DFT results

Crystal, Symmetry, Theory, Result
GaSbO₄ (gallium antimonate), "Cmmm, orthorhombic", hybrid DFT (HSE06), calculated band gap E_g 3.05 eV
SrMnF6, R-3m, r2SCAN+U, C11 98.7 GPa; C12 57.3 GPa; C13 38.6 GPa; C33 150 GPa; C44 28.8 GPa; C14 2.1 GPa
Ca2InGa, P4/mmm, DFT (r2SCAN), reflectivity (450 nm) 54 %; reflectivity (550 nm) 62 %; reflectivity (633 nm) 70 %; reflectivity (650 nm) 70 %
MgRhPtSn, "I4̄m2, tetragonal", DFT (r2SCAN), "Sn 5p electron count per atom (filled states) 3.0; tin 5p band centre (filled states only, Fermi level at zero) -4.56 eV"
Ba₂BiCuS₅, "Cmc2₁, orthorhombic", r2SCAN+rVV10, nearest-neighbour Cu–S distance 2.27 Å; nearest-neighbour Bi–S distance 2.58 Å; nearest-neighbour Ba–S distance 3.12 Å
Sr₄Ti₃TaO₁₂, "Im3̄m, cubic", r2SCAN+U, ΔE_f -3.43 eV/atom
CaYAgGe, F-43m, DFT (r2SCAN), "Ge 4p electron count per atom (filled states) 3.6; germanium 4p band centre (filled states only, Fermi level at zero) -2.41 eV"
La₂MnNi₂, "Immm, orthorhombic", DFT (r2SCAN), average Bader volume of La 23.4 Å³; average Bader volume of Mn 18.7 Å³; average Bader volume of Ni 19.4 Å³
MnRh₄Zn₂Ge, "P4/mmm, tetragonal", DFT (r2SCAN), C11 327 GPa; C12 113 GPa; C13 156 GPa; C33 275 GPa; C44 104 GPa; C66 66.1 GPa
YbPuO4, R-3m, DFT (r2SCAN), μ_0M 0.32 T
NaReNiP₂, "I4̄m2, tetragonal", hybrid DFT (HSE06), calculated band gap E_g 0.00 eV
NiSi₃P₃, "P2₁, monoclinic", DFT (r2SCAN), nearest-neighbour Ni–Si distance 2.22 Å; nearest-neighbour Si–P distance 2.24 Å; nearest-neighbour Ni–P distance 2.25 Å
Sr₂Pt₄P₃, "I4̄m2, tetragonal", DFT (r2SCAN), "Pt 5d electron count per atom (filled states) 9.0; platinum 5d band centre (filled states only, Fermi level at zero) -3.54 eV; P 3p electron count per atom (filled states) 3.8; phosphorus 3p band centre (filled states only, Fermi level at zero) -4.45 eV"
ScMgPtGa, "F4̄3m, cubic", DFT (r2SCAN), compression modulus 106 GPa
Sr₂RhO₅, "Pnma, orthorhombic", r2SCAN shifted to the HSE06 gap, n(0) 2.83; ε_∞ 7.99; 589 nm refractive index 3.49; long-wavelength refractive-index anisotropy 0.097; birefringence (λ = 589 nm) 0.335; lowest photon energy with direct absorption coefficient α_dir ≥ 1 μm⁻¹ 1.60 eV
Mg2V2O7, C2/c, DFT (r2SCAN), C46 -8.6 GPa